Computed values

We ran rev-vdW-DF2 on SiH2I2(a) → SiH2I(a) + I(a) on Si-terminated NbSi2(10-12) predosed to a coverage of 16.3 F atoms/nm² (slab cell with a surface area of 1.53 nm²) (remark: this method missed its lab check on clean surfaces' barriers; the surface itself rearranges; it may split as it lands; the layer has a lower arrangement that the search missed; the layer rearranges into a higher form than its reference, and a lower one may exist; may include a further rebuilding of the surface; only an estimate, as no saddle converged) and found that its forward activation barrier from the adsorbed reactant is 2.35 eV. When an O atom (neighbours Zn at 1.82 Å (which has 3 O), Zn at 1.86 Å (4 O), Zn at 1.97 Å (4 O); 3.28 Å from the defect) at an O vacancy (charge 0; the missing O was bonded to 2 Ga and 2 Zn; nearest metals Ga at 1.4 Å, Ga at 1.6 Å, Zn at 2.3 Å, Zn at 2.8 Å and Zn at 2.9 Å) in non-crystalline Ga-Zn oxide of metal composition Ga:Zn = 1:1 is calculated with r2SCAN with a full core hole (remark: such values missed their lab check; a learned potential made the glass), the oxygen K-edge absorption threshold shift ΔE relative to the same atom in the absence of the defect is -0.51 eV and the ΔE_centroid (O K-edge XAS, relative to the same atom without the defect) is 0.14 eV. We ran LAK on r2SCAN geometries on an O atom (bonded to 1 In and 2 Zn at 1.92 to 2.02 Å) in non-crystalline In–Ga–Zn oxide with [In]:[Ga]:[Zn] = 1:3:6 (pristine structure from quench run 7) (remark: such values missed their lab check; a learned potential made the glass) and found that its ¹⁷O QCC (C_Q) is 5.04 MHz. We ran rev-vdW-DF2 on (CH3)3CNH2 adsorbed on Ru(0001) precovered with 0.6 cymene per nm² (1.59 nm² cell, cymene: p-cymene) (remark: this method missed its lab check on clean surfaces; the clean surface's cell may differ in width) and found that its weakening of adsorption relative to the clean surface (positive if weaker) is 0.16 eV. We ran RPBE on rescaled rev-vdW-DF2 geometries on subsurface interstitial N under the Si/Ti-terminated C54-TiSi2(131) surface (axes a < b < c, the most weakly bound atom of an adsorbed layer of 9.5 N atoms/nm² (7 per cell), with the others left on the surface, most stable site up to 2.15 Å deep) (remark: the same calculation in rev-vdW-DF2 missed its lab check on pure metals; the layer reconstructs the surface, and other reconstructions may be lower) and found that its energy referenced to nitrogen adsorbed on the surface is -0.25 eV. When a Co atom occupying a Ti lattice site (CoTi) in anatase titanium dioxide in I4_1/amd (N↑ − N↓ equivalent to 3 μB at q = 0 and 4 μB at q = -1, higher-lying local minimum at q = 0) is calculated with r2SCAN (remark: the same atoms are lower as another defect; the host itself traps this carrier about as well; this method missed its lab check), the (0/−) thermodynamic transition level above the valence band edge is 0.87 eV and the (0/−) thermodynamic transition level below the conduction band edge is 1.65 eV. When the N–In complex (NO–InZn) in B4 zinc oxide (charge +1, spin 1/2, about C1 symmetry, nucleus: Zn with 3 O at 1.93 to 1.96 Å and 1 N at 2.12 Å, 2.12 Å from the atom with the most spin) is calculated with DD-PBE0 on HSE06 geometries, the ⁶⁷Zn quadrupolar coupling constant CQ is 36.2 MHz and the spin density integrated over the atom's Voronoi cell is 0.065 electrons. We ran RPBE//r2SCAN+rVV10 on the etch step (*O)SiF3 + HF(g) + NH3(g) → *OH + NH3(g) + SiF4(g) (HF breaking the last Si-O back bond, with NH3 as the proton's relay) on α-cristobalite SiO2 cut along the (101) plane and hydroxylated to 4.9 Q³ Si–OH groups per nm² (A_cell = 1.63 nm²) (remark: not checked against measurements; a proton is already shared or passed in the adsorbed state) and found that its co-adsorption energy of the two reactant molecules (negative if bound) is -0.96 eV.